SmMoO₄F (P2₁/c), at 600 kelvin by r2SCAN meta-GGA => lattice thermal conductivity along the a axis within a single 100 nm grain 1.1 W m-1 K-1, grain-interior phonon thermal conductivity parallel to b at 100 nm grain size 1.0 W m-1 K-1, κ_L along c in a single 100 nm grain 1.3 W m-1 K-1
Ca₄P₂Te (I4̄2d) by r2SCAN and r2SCAN+rVV10 => highest longitudinal-optic (LO) polar mode frequency 337 cm^-1